DFT results

Crystal	Symmetry	System	Method	Computed band gap [eV]
(11-20) hexagonal ScNi2Sb surface	P63/mmc	10.5 Å thick film	GGA-PBEsol	0.0
(110) tetragonal Ba4MgIn surface	P4/mmm	9.0 Å thick film	HSEsol+SOC	0.0